Calculated properties

formula, symmetry, case, theory, remark, result
CH₃CC* → CH₂CC* + H* on the N-terminated ε-TaN(101̄1) surface, -, -, optB88-vdW//rev-vdW-DF2, not checked against measurements, reaction energy with each species adsorbed separately -0.84 eV
amorphous SiO2 with 4.1 OH per nm², -, "reaction O-H* + MoO2Cl2 → O-MoO2Cl* + HCl at a full inhibitor layer of methanesulfonic acid (bound by MeSO3H + OH* → CH3SO3* + H2O; 3.4 per nm²), less one molecule per cell,, 1.45 nm² cell", r2SCAN+rVV10, one patch of a glass that a learned potential made; the slab has a lower form, interatomic distance between the reacting hydrogen and chlorine atoms at the transition state 1.39 Å; interatomic distance between the reacting molybdenum and oxygen atoms at the transition state 2.02 Å; interatomic distance between the reacting oxygen and hydrogen atoms at the transition state 1.40 Å; interatomic distance between the reacting molybdenum and chlorine atoms at the transition state 2.83 Å
"vacancy-compensated antipolar Pbca-ZrO₂ (12.5 cation% La, 6.25 cation% Si, 3.12% of O sites vacant)", -, "relaxed lattice parameters and positions (zero stress), one Zr₂₆La₄Si₂O₆₂ SQS, no configurational averaging", r2SCAN+rVV10, -, unit-cell volume per cation site 34.90 Å3
low-density non-crystalline InGaZnO₄ (mass density 5.24 g/cm³), -, "Ga atom (bonded to 4 O; 3.29 Å from the defect) at an O vacancy (charge 0; the missing O was bonded to 1 In and 2 Zn; nearest metals In at 1.7 Å, Zn at 1.7 Å, Zn at 2.9 Å, Ga at 3.1 Å and Ga at 3.3 Å)", HSE06 on r2SCAN geometries, such values missed their lab check; a learned potential made the glass, nuclear quadrupole coupling constant C_Q of ⁷¹Ga -9.9 MHz
adlayer of MoCp on Mo/Si-terminated tetragonal MoSi2(110), -, in-plane cell area 1.25 nm², rev-vdW-DF2, not checked against measurements, "mean formation energy per adsorbate at 0.8 per nm², against Mo(s), CH₄(g) and H₂(g) 5.00 eV; mean formation energy per adsorbate at 2.4 per nm², against Mo(s), CH₄(g) and H₂(g) 4.66 eV; mean formation energy per adsorbate at 4.8 per nm², against Mo(s), CH₄(g) and H₂(g) 5.70 eV; mean formation energy per adsorbate at 5.6 per nm², against Mo(s), CH₄(g) and H₂(g) 6.10 eV"
Al₂SiO₅ (amorphous), -, "reaction Si-O + H2O → Si-OH + H-O of one molecule with one Si-O bond, single typical site, bond length 1.66 Å, target Si coordination: 4 O, leaving O coordination: 1 Si and 2 Al, angles to the bond at O: 106°, 116°", r2SCAN on r2SCAN+rVV10 geometries, "barely checked against measurements; a learned potential made the glass; other bonds change too; probably about 0.2 eV too low, to judge by coupled cluster on molecules; the search is unsure in glasses with a metal; the highest of 2 saddles; includes the molecule's move from another atom, where it may react more easily; the attacked bond doesn't fully break; a higher saddle may lie on the way", activation energy Ea from the lowest-energy pre-reaction state at the bond 2.18 eV
"single oxygen vacancy flanked by 2 N that substitute for 2 O, near the interface of amorphous Al₂O₃ on amorphous InGa₃Zn₂O₈", -, "a-Al₂O₃ side of interface 1, d = 0.7 Å", HSE06, one site in one model, total spin magnetic moment (q = +2) 0.00 μ_B
Cu, #225, Bi_Cu at the (111) intrinsic stacking fault, r2SCAN, -, "Bader charge of Bi at the site nearest the fault plane 0.14 e; shortest interatomic distance from Bi at the site adjacent to the fault plane (closest site) 2.642 Å; Bader charge of Bi far from the fault 0.14 e; distance between Bi and its closest neighboring atom, far from the fault 2.643 Å; defect relaxation volume away from the fault, in the bulk-like region 16.3 Å3"
neutral Be atom interacting with a neutral Co atom in vacuum, -, "energy: CM frame, scattering: classical, potential: repulsive part, state: lowest found", scalar-relativistic r2SCAN, not checked against measurements, momentum-transfer cross section at 100 eV 1.60 Å²; momentum-transfer cross section at 300 eV 0.874 Å²; momentum-transfer cross section at 1000 eV 0.369 Å²; momentum-transfer cross section at 3000 eV 0.147 Å²
Si(001)-(2×1)-H surface in which the nearest equivalent top-layer site not bonded to the reaction site holds one As atom, -, "reaction H* + H* → H2(g) (recombinative desorption) at the two atoms of one dimer (Si-H and Si-H), As without H, 2.36 nm² supercell", RPBE//r2SCAN+rVV10, r2SCAN+rVV10 missed its lab check on barriers, "activation energy 2.53 eV; energy barrier of the reverse surface reaction, from adsorbed products 0.67 eV"
aqueous half-reaction [Ir(OH)5(H2O)]⁻ + H⁺ + e⁻ ⇌ [Ir(OH)4(H2O)2]⁻, -, -, ωB97M-V/SMD//B3LYP-D4 with 12 explicit outer waters, the method's mean absolute error on like measurements is 0.19 V, standard reduction potential on the SHE scale 0.82 V
a-In-Zn-O (cation ratio In:Zn = 1:5), -, "H atom (neighbours Zn at 1.73 Å (which has 4 O), Zn at 1.76 Å (4 O); nearest O at 2.44 and 2.47 Å) at interstitial H (charge 0; as H on metal; nearest metals Zn at 1.7 Å, Zn at 1.8 Å, Zn at 2.9 Å, Zn at 3.2 Å and Zn at 3.2 Å)", r2SCAN, a learned potential made the glass; this form is never the stable one in HSE06, s-like net spin within the atom's PAW radius 0.146 electrons
hydroxylated monoclinic HfO₂(1̄11) with 2.3×10¹⁴ cm⁻² terminal and 2.3×10¹⁴ cm⁻² bridging OH groups, -, "reaction O-H* + SiMe3(NMe2) → O-SiMe3* + HNMe2 (first ligand exchange), A = 1.31 nm² per surface cell", r2SCAN+rVV10, not checked against measurements, E_ads of the unreacted molecule (negative = bound) -1.25 eV
AlAs, -, "carbon at the aluminum position (C_Al), charge state +1, free-carrier scattering neglected, defect concentration 1 × 10²⁰ cm⁻³", PBEsol (partly with r2SCAN force constants) + T-matrix and Boltzmann transport, the same calculation in r2SCAN missed its lab check on dopants that give free carriers; the defect's scattering is probably a little low, defect contribution to the mean phonon scattering rate at 0.5 THz 0.0082 ns⁻¹; defect contribution to the mean phonon scattering rate at 1 THz 0.22 ns⁻¹; defect contribution to the mean phonon scattering rate at 1.5 THz 2.2 ns⁻¹; defect contribution to the mean phonon scattering rate at 2 THz 21 ns⁻¹; defect contribution to the mean phonon scattering rate at 3 THz 110 ns⁻¹; defect contribution to the mean phonon scattering rate at 4 THz 100 ns⁻¹
gaseous benzenethiol (PhSH), -, "S atom (bonded to H and C), single molecule in vacuum", r2SCAN+rVV10, -, sulfur–hydrogen bond length 1.34 Å; sulfur–carbon bond length 1.76 Å
decomposition of adsorbed CH₃CH to adsorbed CH₃ and adsorbed CH on Al-terminated θ-CuAl₂(001), -, -, rev-vdW-DF2, not checked against measurements, reaction energy with each species adsorbed separately -0.10 eV
gas-phase dissociative electron attachment e⁻ + GeMe(OMe)2 → Ge(OMe)2⁻ + CH3, -, -, PBE0-D3(BJ)//ωB97X-D3(BJ), not checked against measurements, thermochemical threshold at 0 K 0.74 eV
beryllium interstitial in amorphous Ta₂N, -, "relaxation started from the biggest holes in the network, averaged over sites", r2SCAN, a learned potential made the glass, local moment on the Be atom at its resting site 0.0 μ_B; separation of the beryllium atom from its closest neighbor in the relaxed state 1.80 Å
gas-phase DEA reaction Mg(SiH₃)Cl + e⁻ → Mg(SiH₃) + Cl⁻, -, -, B2GP-PLYP-D3(BJ)//ωB97X-D3(BJ), not checked against measurements, thermochemical threshold at 0 K 1.27 eV
Ru(0001) surface alloy with 25 at.% Ga in the outermost layer, -, -, r2SCAN+rVV10, the slab's magnetism may be an artefact; the added element's arrangement is assumed, work function Φ 4.92 eV
reaction CH₂CHCH(CH₂)O* + O* → CH₂CH(O)CHCH* + OH* on the Ir(111) surface, -, -, harmonic transition-state theory on optB88-vdW//rev-vdW-DF2, the same calculation in rev-vdW-DF2 missed its lab check on barriers, "log10 of the forward rate coefficient in s⁻¹ per surface site at 200 °C, for unit coverages of the reactants -0.7; log10 of the forward rate coefficient in s⁻¹ per surface site at 300 °C, for unit coverages of the reactants 1.7; log10 of the forward rate coefficient in s⁻¹ per surface site at 400 °C, for unit coverages of the reactants 3.4; log10 of the reverse rate constant in s⁻¹ at 300 °C, per site at unit coverages 4.8"
a-Ga₂O₃, -, "Ga atom (bonded to 5 O at 1.87 to 2.09 Å), melt-quench model no. 1, without defects", LAK on r2SCAN geometries, such values missed their lab check; a learned potential made the glass, nuclear quadrupole coupling constant C_Q of ⁷¹Ga -15.5 MHz
added hydrogen atom in amorphous WSi₂, -, "averaged over supercells, no ZPE correction", RPBE on rescaled r2SCAN geometries, not checked against measurements; a cell of the glass isn't fully settled; a learned potential made the glass, ΔE_sol per atom from H₂(g) at the lowest-energy site 0.16 eV
a-In–Ga–Zn–O with cation ratio In:Ga:Zn = 3:1:2, -, "In atom (bonded to 6 O at 2.07 to 2.24 Å), melt-quench model no. 3, without defects", HSE06 on r2SCAN geometries, "such values missed their lab check, which had only other elements; a learned potential made the glass", indium-115 quadrupolar coupling C_Q -169 MHz